Computed values

compound, symmetry, system, method, DOS at EF [states/(eV atom)]
Al3Cu2, "P-3m1, trigonal", "isolated 1.23 nm thick (11-20) slab, 6 atomic layers", PBEsol on rescaled r2SCAN geometries, 0.274